compound & system & functional & average AIM (Bader) charge of In [e] & average AIM (Bader) charge of Zr [e] & average AIM (Bader) charge of O [e] \\
\hline
polar orthorhombic (Pca21) ZrO$_{2}$ with In on 6.25% of the cation sites and compensating vacancies on 1.56% of the O sites & epitaxially strained to the (001) plane of the polar phase at +2% biaxial strain, in its own lowest-energy orientation, single Zr$_{30}$In$_{2}$O$_{63}$ SQS & r2SCAN+rVV10 & 1.99 & 2.69 & -1.34 \\